bare Mo(110) slab, reaction MoCl5 → MoCl4* + Cl* at a full inhibitor layer of CF3COOH (bound by CF3COOH → C2OF3* + O* + ½ H2; 3.9 per nm²), 1.54 nm² slab cell, gas phase at 10 Pa | transition-state theory on r2SCAN+rVV10 (remark: not checked against measurements; from a constrained structure, not a true saddle; the inhibitors move aside, over an unknown barrier; with estimated vibrations) | log10 of the prefactor of the reaction from the adsorbed state in s⁻¹ at 400 °C 12.0 | log k (base 10, k in s⁻¹) for the surface reaction from the adsorbed state at 400 °C 12.5 | log10 of the forward turnover frequency in s⁻¹ at 400 °C, neglecting the reverse reaction 3.7
interstitial Al in organosilicate glass (SiCOH) with a CH3/Si ratio of 2/3, charge state +2, E_F at midgap, averaged over the lowest-energy site of each cell | HSE06 on r2SCAN geometries (remark: not checked against measurements; the glass is a bond-switching model) | solution energy relative to a free Al atom -0.27 eV
the reaction ring-C6* → chain-C6* on Si-terminated NiSi2(111), chain-C6: a chain of bare carbon atoms, ring-C6: a ring of bare carbon atoms | rev-vdW-DF2 (remark: not checked against measurements; the surface itself rearranges) | reaction energy at infinite separation of the adsorbed species -1.74 eV
HfO2, polar orthorhombic Pca21 structure, O sublattice 4.69% vacant with no charge compensation, mechanically free Hf32O61 cell, single-domain switching by way of Pbcm, oxygen traversing the cation layers | LDA (remark: the same calculation in r2SCAN+rVV10 missed its lab check; real films switch at far lower fields) | ideal coercive field from the steepest point of the switching energy profile, forward 14.4 MV/cm | intrinsic E_c from the steepest slope of the path (backward) 14.4 MV/cm